a-In–Ga–Zn–O with cation ratio In:Ga:Zn = 2:3:1, In atom (bonded to 6 O; to 5 O without the defect; 2.74 Å from the defect) at interstitial H (charge -1; as a hydroxyl; nearest metals In at 2.6 Å, Ga at 2.6 Å, In at 2.7 Å, Ga at 2.8 Å and In at 2.8 Å) / r²SCAN (remark: such values missed their lab check, which had only other elements; a learned potential made the glass; metals trap two of the electrons, and in HSE06 such forms are almost never as stable as charge +1; includes a lasting rearrangement of the glass) / ¹¹⁵In C_Q: 216 MHz / asymmetry η$_Q$ of the quadrupole coupling tensor: 0.86
am-In$_2$O$_3$, In atom (bonded to 6 O; 3.22 Å from the defect) at an O vacancy holding two H (charge 0; as two H on metals; the missing O was bonded to 3 In; nearest metals In at 2.2 Å, In at 2.3 Å, In at 2.4 Å, In at 3.2 Å and In at 3.2 Å) / r²SCAN (remark: such values missed their lab check, which had only other elements; a learned potential made the glass) / ¹¹⁵In C_Q: 270 MHz / asymmetry η$_Q$ of the quadrupole coupling tensor: 0.20
a-InGaO (In:Ga = 1:1), In atom (bonded to 5 O; 3.94 Å from the defect) at an O vacancy holding one H (charge -1; as H on metal; the missing O was bonded to 1 In and 2 Ga; nearest metals Ga at 1.6 Å, Ga at 1.6 Å, In at 2.3 Å, In at 3.4 Å and Ga at 3.6 Å) / HSE06 on r2SCAN geometries (remark: such values missed their lab check, which had only other elements; a learned potential made the glass; metals trap two of the electrons, and in HSE06 such forms are almost never as stable as charge +1) / ¹¹⁵In C_Q: -329 MHz
a-InZnO (In:Zn = 5:1), In atom (bonded to 6 O at 2.08 to 2.55 Å), defect-free, quenched sample 4 / r2SCAN with semicore states (remark: such values missed their lab check, which had only other elements; a learned potential made the glass) / ¹¹⁵In C_Q: -211 MHz